Simulation summary

- Sr$_{2}$Ba$_{2}$SiGe in P-4m2: SCAN (remark: doubtful: it includes the strain energy of another functional's geometry) alloy formation enthalpy from the F-43m parent compounds BaSrSi and BaSrGe -0.086 meV/atom
- Sr$_{4}$Ba$_{4}$Si$_{3}$Ge in P-43m: r2SCAN meta-GGA alloy formation enthalpy from the F-43m parent compounds BaSrSi and BaSrGe -0.020 meV/atom